Computed values

* substitutional nitrogen impurity (N_O) in amorphous In-Ga-Zn-O of composition In:Ga:Zn = 1:3:2, defect with q = 0, N coordination: 2 × Ga (1.85, 1.87 Å) + 1 × Zn (1.96 Å): r²SCAN (remark: a learned potential made the glass) Bader effective charge of that N -1.19 e
* N on O's site in amorphous InGaZnO4 of low density (5.53 g/cm³), charge 0, with N bonded to Zn at 1.85 Å, Zn at 1.88 Å, In at 2.14 Å: r²SCAN (remark: a learned potential made the glass) Bader effective charge of that N -1.11 e